Ga-doped wurtzite Al0.67Sc0.33N with Ga on 33.3% of cation sites, zero pressure, one Sc16Al16Ga16N48 SQS; r2SCAN+rVV10; ECN(N) 3.8; average bond length of N 1.967 Å
wurtzite AlN with Mg on 16.7% of the cation sites and Ta on 8.33% of the cation sites, (0001) film at 0% biaxial strain, one quasi-random Al36Mg8Ta4N48 cell; r2SCAN+rVV10; ECN(N) 3.9; average bond length of N 1.917 Å
monoclinic (P21/c) HfO2 with V on 3.12% of the cation sites and N on 1.56% of the anion sites, stress-free, one quasi-random Hf31VO63N cell; r2SCAN+rVV10; ECN(N) 1.0; average bond length of N 1.622 Å
rock salt-type GaN:Zn,Zr (12.5% Zn, 12.5% Zr, relative to all cations), zero pressure, one Ga36Zn6Zr6N48 SQS; r2SCAN+rVV10; ECN(N) 5.8; average bond length of N 2.135 Å
rock salt GaN with Ca on 25% of the cation sites and Hf on 25% of the cation sites, stress-free, one quasi-random Ga24Ca12Hf12N48 cell; r2SCAN+rVV10; ECN(N) 4.4; average bond length of N 2.134 Å
Al0.75Sc0.25N in the flat-layer P6_3/mmc-type hexagonal structure (planarity imposed), 25% of cation sites occupied by Ga, zero pressure, one Al24Sc12Ga12N48 SQS; r2SCAN+rVV10; ECN(N) 4.4; average bond length of N 2.005 Å
B3-type AlN with cation-site occupancies of 25% Ca and 12.5% Ta, zero pressure, one Al30Ca12Ta6N48 SQS; r2SCAN+rVV10; ECN(N) 3.2; average bond length of N 1.929 Å
Al0.75Sc0.25N (wurtzite), Hf content 12.5% of cation sites, compensating cation vacancies 4.17% of cation sites, zero pressure, one Al28Sc12Hf6N48 SQS; r2SCAN+rVV10; ECN(N) 3.6; average bond length of N 1.957 Å
Y-doped wurtzite Al0.75Sc0.25N with Y on 16.7% of cation sites, film orientation (0001), +1% biaxial strain, Al28Sc12Y8N48 simulation cell, one quasi-random structure; r2SCAN+rVV10; ECN(N) 3.6; average bond length of N 1.980 Å
rock salt GaN with Mg on 12.5% of the cation sites and Zr on 12.5% of the cation sites, stress-free, one quasi-random Ga36Mg6Zr6N48 cell; r2SCAN+rVV10; ECN(N) 5.9; average bond length of N 2.136 Å
B3-type GaN with cation-site occupancies of 16.7% Mg and 16.7% Hf, zero pressure, one Ga32Mg8Hf8N48 SQS; r2SCAN+rVV10; ECN(N) 3.9; average bond length of N 1.986 Å
Al0.75Sc0.25N (wurtzite), Zr content 12.5% of cation sites, compensating cation vacancies 4.17% of cation sites, zero pressure, one Al28Sc12Zr6N48 SQS; r2SCAN+rVV10; ECN(N) 3.6; average bond length of N 1.958 Å
(Ca, Ge) co-doped layered hexagonal GaN with 8.33% Ca and 8.33% Ge on the cation sites, layers held flat, zero pressure, one Ga40Ca4Ge4N48 SQS; r2SCAN+rVV10; ECN(N) 3.7; average bond length of N 1.974 Å
wurtzite GaN with Mg on 8.33% of the cation sites and Hf on 8.33% of the cation sites, (0001) film at -2% biaxial strain, one quasi-random Ga40Mg4Hf4N48 cell; r2SCAN+rVV10; ECN(N) 3.9; average bond length of N 1.946 Å
zinc blende Ga0.75Sc0.25N with Y on 16.7% of the cation sites, stress-free, one quasi-random Ga28Sc12Y8N48 cell; r2SCAN+rVV10; ECN(N) 3.8; average bond length of N 2.023 Å
magnesium- and tantalum-codoped wurtzite AlN, with 25% and 12.5% of cation sites occupied, respectively, film orientation (0001), +3% biaxial strain, Al30Mg12Ta6N48 simulation cell, one quasi-random structure; r2SCAN+rVV10; ECN(N) 3.8; average bond length of N 1.953 Å
magnesium- and silicon-codoped wurtzite AlN, with 8.33% and 8.33% of cation sites occupied, respectively, film orientation (0001), -1% biaxial strain, Al40Mg4Si4N48 simulation cell, one quasi-random structure; r2SCAN+rVV10; ECN(N) 3.8; average bond length of N 1.871 Å
tetragonal (P42/nmc) ZrO2 with Ta on 3.12% of the cation sites and N on 1.56% of the anion sites, stress-free, one quasi-random Zr31TaO63N cell; r2SCAN+rVV10; ECN(N) 2.8; average bond length of N 2.053 Å
zinc blende AlN with Mg on 4.17% of the cation sites and Si on 4.17% of the cation sites, stress-free, one quasi-random Al44Mg2Si2N48 cell; r2SCAN+rVV10; ECN(N) 3.9; average bond length of N 1.886 Å
zinc blende GaN with Zn on 16.7% of the cation sites and Hf on 16.7% of the cation sites, stress-free, one quasi-random Ga32Zn8Hf8N48 cell; r2SCAN+rVV10; ECN(N) 3.9; average bond length of N 1.979 Å
wurtzite Al0.75Sc0.25N with La on 4.17% of the cation sites, stress-free, one quasi-random Al34Sc12La2N48 cell; r2SCAN+rVV10; ECN(N) 3.7; average bond length of N 1.939 Å
boron- and gadolinium-codoped wurtzite AlN, with 16.7% and 16.7% of cation sites occupied, respectively, zero pressure, one Al32B8Gd8N48 SQS; r2SCAN+rVV10; ECN(N) 2.6; average bond length of N 1.750 Å
lithium- and zirconium-codoped wurtzite GaN, with 2.08% and 4.17% of cation sites occupied, respectively, zero pressure, one Ga45Zr2LiN48 SQS; r2SCAN+rVV10; ECN(N) 4.0; average bond length of N 1.952 Å
rs-Al0.67Sc0.33N with 6.25% Ti and 2.08% charge-compensating vacancies on the cation sites, zero pressure, one Al28Sc16Ti3N48 SQS; r2SCAN+rVV10; ECN(N) 5.6; average bond length of N 2.095 Å